Computed values

[r2SCAN] Sn3STe2 [Cm, #8] (remark: doubtful): conduction-band effective mass = 0.15 mₑ